Simulation summary

r²SCAN predicts that tetragonal Li<sub>7</sub>MnN<sub>4</sub> (No. 137) has a mean electron effective mass of 2.00 m_e. r²SCAN predicts that Ba2BiTeO6 (Fm-3m) (remark: metallic, and in good metals electrons carry most of the heat) has a bulk over shear modulus of 2.17, a longitudinal sound speed of 5.31 km/s, a transverse sound speed of 2.83 km/s, a mean sound speed of 3.17 km/s, a Debye temperature of 372 K and a minimum lattice thermal conductivity of 0.95 W/(m K). r2SCAN+U gives orthorhombic Rb<sub>2</sub>AgCoO<sub>4</sub> (No. 38) a distance to the next valence band of its spin of 0.23 eV. r2SCAN+rVV10 predicts that tetragonal bismuth oxybromide has a shear modulus of 27.6 GPa, a Young's modulus of 68.4 GPa, a Poisson ratio of 0.24, a density of 8.08 g/cm³, a hydrostatic bulk modulus of 31.1 GPa and a universal anisotropy index of 2.6. Experiment gives BiOBr (P4/nmm) a density of 8.1 g/cm³.